DFT results

Compound; System; Theory; Remark; Initial-state Hf 4f binding energy shift relative to the same atom in the defect-free structure [eV]; Final-state contribution to the Hf 4f core-level shift relative to the same atom without the defect [eV]
layer of (001)-oriented m-HfO2 with an amorphous SiO2 underlayer; "Hf atom (bonded to 6 O at 2.06 to 2.23 Å; 1.9 Å from the defect's centre; 1.5 Å into the monoclinic HfO2 from the interface) at an O vacancy (charge +1; spin moment 1 μB; 0.7 Å into the monoclinic HfO2 from the interface) in a stack"; PBEsol ΔSCF on HSE06 geometries; "atoms' shifts narrowly missed their lab check; one small model of the interface; the frozen core made Hf's shifts 21% too large in test molecules"; 0.82; -0.37